Computed values

crystal, space group, case, theory, remark, result
trigonal platinum diantimonide, P-3m1, -, PBE, -, density of states within about 0.2 eV of the Fermi energy 0.508 states/eV per atom; average electron speed at the Fermi level 9.998 10⁵ m/s
tetragonal AgAl2Co, P4/mmm, -, PBE, -, density of states within about 0.2 eV of the Fermi energy 0.308 states/eV per atom; average electron speed at the Fermi level 6.859 10⁵ m/s; spin polarization around the Fermi energy 14.38 %; largest atomic spin magnetic moment 0.573 μB
antifluorite lithium selenide, -, +0.5% biaxial strain in the (110) plane, SevenNet-l3i5 (machine-learned potential), -, strain energy 0.209 meV/atom; ⟨σ_∥⟩ (tension positive) 0.359 GPa
Cd2SeSO8, Pm, -, PBE, -, lattice constant a 4.992 angstrom; b-axis lattice constant 6.611 angstrom; c 5.013 angstrom; crystal density 4.659 g/cc; mean nearest-neighbour distance 1.700 angstrom; cell angle beta (conventional cell) 92.05 deg
monoclinic AlGaLi2O4, C2/m, -, PBE+D3, -, cell volume per atom 8.5 Å3/atom
cubic AlLiMn4Se8, F-43m, -, r2SCAN, not the ground state, density of states within about 0.4 eV of the Fermi energy 0.371 states/eV per atom; spin polarization around the Fermi energy 99.73 %; largest atomic spin magnetic moment 3.944 μB
hexagonal BGaN2, P-6m2, -, LDA, -, Hill-averaged shear modulus G_H 24.19 GPa; Hill-averaged Young's modulus 67.22 GPa; stiffness matrix element C11 440.5 GPa; stiffness matrix element C12 351.2 GPa; stiffness matrix element C13 2.31 GPa
orthorhombic iron(III) niobate, Cmmm, "+2% biaxial strain in the (001) plane, other dimensions held", PBEsol, not the ground state, mean nearest-neighbour distance 2.002 angstrom; smallest first-neighbour distance of niobium 1.998 angstrom; maximum first-shell Nb–neighbour separation r_max 2.003 angstrom